Calculated properties

HSE06 predicts that AuNb7 (P4/mmm, tetragonal) (pressure: 16 GPa) has a computed bandgap energy of 0.00 eV.

HSE06 gives Sn2SrBr5Cl (Cm, monoclinic) (at the lattice parameters of SrPb2Br5Cl) a computed bandgap energy of 3.45 eV.

TM predicts that AlRhTiMg (F-43m, cubic) has a computed bandgap energy of 0.78 eV.

CAM-B3LYP predicts that HgZn4SSe4 (R3m) (-0.5% biaxial strain in the (10-10) plane) has a computed bandgap energy of 3.65 eV.

PBE0 gives FeO2 (iron dioxide) (P4_2nm, tetragonal) a computed bandgap energy of 1.96 eV.

r²SCAN predicts that Ag3Cd2 (Immm, orthorhombic) (ε = -4.5% along [001], all other strain components zero) has a computed bandgap energy of 0.00 eV.

HISS predicts that ZnRu6Si (P4/mmm, tetragonal) has a computed bandgap energy of 0.00 eV.

HISS+SOC predicts that Ru2SrSiP (I4mm, tetragonal) has a computed bandgap energy of 0.00 eV.

MVS gives V2CoS6 (C2/m, monoclinic) a computed bandgap energy of 0.00 eV.

PBEsol+DMFT predicts that SnNiAuIn (P3m1, trigonal) (ε_biax = -0.75% in the (11-20) plane) has a computed bandgap energy of 0.00 eV.

HSE06 gives HgNa2Se2 (I4/mmm, tetragonal) (ε_biax = -0.8% in the (001) plane) a computed bandgap energy of 1.94 eV.

r²SCAN predicts that Zn3Mg2S4Se (Imm2, orthorhombic) has a computed bandgap energy of 2.84 eV.

HSE06 gives ScCu4Cd (F-43m) (-1.2% biaxial strain in the (110) plane) a computed bandgap energy of 0.00 eV.

HSE06 gives SnSi7 (R3m, rhombohedral) a computed bandgap energy of 0.42 eV.

HSE06 predicts that MgO (magnesia) (+3.6% (110) biaxial strain, out-of-plane dimension fixed) has a computed bandgap energy of 5.73 eV. When unstrained MgO (magnesia, Fm-3m) is measured, the band gap is 7.8 eV.

revTPSS gives PbSn2SSeTe (I4mm, tetragonal) a computed bandgap energy of 0.00 eV.